Calculated properties

* TaInTe₄ [P2/c]: PBEsol (remark: without LO-TO splitting) maximum zone-center phonon frequency (no LO-TO splitting) 168 cm^-1
* Be₄RbAs₃ [P4/mmm]: GAM Hill shear modulus 27.95 GPa, Young's modulus (Voigt–Reuss–Hill average) 69.19 GPa, elastic modulus C11 128.6 GPa, elastic modulus C12 -2.02 GPa, elastic modulus C13 19.75 GPa
* ordered SrBr₀.₂₅Cl₁.₇₅ [Pm]: PBEsol average ε_∞ 2.890, long-wavelength index of refraction (isotropic average) 1.700
* Ge₈SiC [Imm2], -3.6% biaxial strain in the (001) plane: PET-OMAD-S (machine-learned potential) energy relative to the unstrained structure 23.53 meV/atom, mean in-plane stress σ_∥ (positive = tensile) -5.485 GPa
* AlCu₂Ba [R3̄m], +2.25% uniaxial strain along [0001]: HSE06 lowest Γ-point phonon frequency excluding acoustic modes (imaginary reported as negative) 49.49 cm^-1
* Ag₂LiPd₃Sc₆ [Immm]: r2SCAN D_calc 5.999 g/cm3, mean nearest-neighbour (NN) spacing 2.858 Å, a-axis lattice constant 4.701 Å, unit-cell parameter b 6.747 Å, lattice constant c 14.17 Å, average bond length from Ag to its 8 closest atoms 2.899 Å
* Cd2InAl3O8 [R-3m]: G0W0+BSE refractive index n at 589 nm with electron-hole interaction 1.934
* InLi₂Cl₃ [Immm]: PBEsol m_e* 0.55 mₑ
* Ga2S2Te [Cc], -3% uniaxial strain along [100]: HSE06 a-axis lattice constant 11.28 Å, unit-cell parameter b 7.162 Å, lattice constant c 7.456 Å, D_calc 4.251 g/cm3, average transverse strain 0.559 %
* InGa2SbAs2 [Imm2]: HSE06 mean atomic volume 26.7 Å³ per atom
* wurtzite beryllium monosulfide [P6₃mc], at 3 GPa: PET-OMat-S (machine-learned potential) (remark: without LO-TO splitting) maximum zone-center phonon frequency (no LO-TO splitting) 622 cm^-1
* BaP [P6̄m2]: PBEsol (remark: without LO-TO splitting) maximum zone-center phonon frequency (no LO-TO splitting) 331 cm^-1
* LuLaCs₂S₄ [P3̄m1]: HSE06 theoretical band gap 3.14 eV
* AuMoZr₂ [Fm3̄m]: HSE06 average DOS within approximately ±0.2 eV of the Fermi level 0.727 states/eV per atom, Fermi-surface average of v_F 4.122 10⁵ m/s
* Pb3Hg2Se2Te3 [R3m]: r2SCAN average DOS within approximately ±0.2 eV of the Fermi level 0.222 states/eV per atom
* VRuCo2 [P4/mmm]: BEEF-vdW bulk elastic modulus 247 GPa
* chalcopyrite copper indium disulfide [I4̄2d]: WC (remark: doubtful: the gap is so narrow that the bands may be crossed or inverted) theoretical direct band gap 0.139 eV [measured: band gap 1.5 eV (chalcopyrite)]
* Sn₃Si₆C [Imm2], +3% biaxial strain in the (001) plane, other dimensions held: HSE06 theoretical band gap 0.00 eV
* Au₃Pt₂Sr [P6/mmm]: BEEF-vdW elastic modulus C33 200.9 GPa, elastic modulus C44 40.06 GPa, Voigt-Reuss-Hill Poisson ratio ν_VRH 0.333, polycrystalline P-wave velocity 3.293 km/s, isotropic aggregate V_S 1.648 km/s, Debye temperature from elastic constants 198.3 K
* silicon(IV) oxide (SiO₂) [Ibam]: r2SCAN+D4 low-frequency dielectric constant 4.5 [measured: SiO2 (phase not stated): static permittivity 3.9]
* Sc₃Mg₅ [I4/mmm]: PET-OMAD-S (machine-learned potential) bulk elastic modulus 44 GPa
* Bi2Te3 [R-3c]: LC-ωPBE theoretical band gap 4.51 eV [measured: Bi2Te3 (tellurobismuthite, R-3m): band gap 0.15 eV]
* Zn₂HgSeTe₂ [Imm2]: Stillinger-Weber (force field) lowest Γ-point phonon frequency excluding acoustic modes (imaginary reported as negative) 66.31 cm^-1
* CaAgSb [P63mc]: PBEsol E_f -0.72 eV per atom
* rubidium zinc chloride (Rb₂ZnCl₄) [I4/mmm]: LDA hole effective mass (harmonic mean over directions) 0.911 mₑ
* wolframite-type zinc molybdenum oxide, -1.5% uniaxial strain along [001]: LDA+U theoretical band gap 2.71 eV [measured: unstrained ZnMoO4 (wolframite, P2/c): band gap 3.22 eV]
* TaLiO₂ [P6₃/mmc]: PET-OMat-S+D3(BJ) (machine-learned potential) Hill shear modulus 102.7 GPa, Young's modulus (Voigt–Reuss–Hill average) 253.2 GPa, elastic modulus C11 451.5 GPa, elastic modulus C12 130.4 GPa, elastic modulus C13 31.81 GPa, elastic modulus C33 238.2 GPa
* Mg2InN [R-3m]: PET-OMat-S (machine-learned potential) E_f -0.50 eV per atom
* PtPd3 [P-6m2]: RPA@r2SCAN total-energy difference E − E_Pm3̄m 18.63 meV/atom
* ordered LaZnAl₂Si₀.₅Ge₀.₅ [Amm2]: r2SCAN E_f -0.49 eV per atom
* Ga₃AuBa [I4mm]: r2SCAN mean atomic volume 22.6 Å³ per atom
* CrTi₂ [Cmcm]: LAK (remark: doubtful: it includes the strain energy of another functional's geometry) E_f 0.30 eV per atom